Computed values

RuTiFeO6 in P-31c, No. 163 by r2SCAN+U -> field gradient Vzz (Fe) -0.169 ×10²¹ V/m², field gradient's asymmetry (Fe) 0.00, field gradient Vzz (Ti) 0.71 ×10²¹ V/m², field gradient's asymmetry (Ti) 0.00, quadrupole coupling size (Ti) 4.24 MHz, highest NQR line (Ti) 0.908 MHz